| Formula | Space group | System | Method | Remark | Formation energy [eV] |
|---|---|---|---|---|---|
| NbZn2Ga | P4/mmm | neutral Ga-on-Nb antisite, 32-atom cell, from the pure elements | HSE06 hybrid DFT | doubtful: it includes the strain energy of another functional's geometry | 2.81 |
| VMo5Ge2 | P-4m2 | neutral Ge-on-Mo antisite (next to 2 V), 32-atom cell, from the pure elements | r2SCAN meta-GGA | - | 1.95 |